Calculated properties

Within r²SCAN+rVV10, C₂H₄ adsorbed on bare wurtzite-phase ZnO(101̄0) (associative (non-dissociative) adsorption at 0.75 nm⁻²) is found to have a shortest C-Zn bond length between adsorbate and surface of 2.36 angstrom, a largest-magnitude change in C-C bond length on adsorption (signed) of 0.018 angstrom and a largest C-H bond length change upon adsorption of 0.003 angstrom.